formula  functional  remark  result
tetragonal CdGeAs2(110)/tetragonal CdSiAs2(110) junction, lattice match 3  r2SCAN+rVV10 with dielectric-dependent hybrid r2SCAN band edges  this method missed its lab check  valence offset (film less substrate) 0.28 eV; conduction offset (film less substrate) -0.80 eV
cubic GaAs(110)/tetragonal CuInS2(110) junction  HSE06  -  valence offset (film less substrate) 0.52 eV